PBEsol run on HgZn2S3 (No. 25) (remark: doubtful) finished: mean electronic relative permittivity = 7.425, long-wavelength refractive index (mean over directions) = 2.725
PBEsol run on NaLiCO3 (No. 194) finished: mean electronic relative permittivity = 2.348, long-wavelength refractive index (mean over directions) = 1.532, birefringence (extraordinary less ordinary index) = -0.163; vs lab value: NaLiCO3 (triclinic): size of the birefringence 0.126 (single crystal, approximate)
PBEsol run on Sb2Ga2O4SeS (I4mm) finished: mean electronic relative permittivity = 8.542, long-wavelength refractive index (mean over directions) = 2.923
PBEsol run on Cs2CaZn2SeS3 (Cm) finished: mean electronic relative permittivity = 4.914, long-wavelength refractive index (mean over directions) = 2.217
GAM run on MgZnSe2 (No. 33) finished: mean electronic relative permittivity = 5.406, long-wavelength refractive index (mean over directions) = 2.325
PBEsol run on ZnCdTaN3 (No. 12) finished: mean electronic relative permittivity = 11.36, long-wavelength refractive index (mean over directions) = 3.371
PBEsol run on Al6SbPAs4 (Cm) finished: mean electronic relative permittivity = 9.880, long-wavelength refractive index (mean over directions) = 3.143
PBEsol run on Zn2TeSe (Pmc21) (remark: doubtful) finished: mean electronic relative permittivity = 8.162, long-wavelength refractive index (mean over directions) = 2.857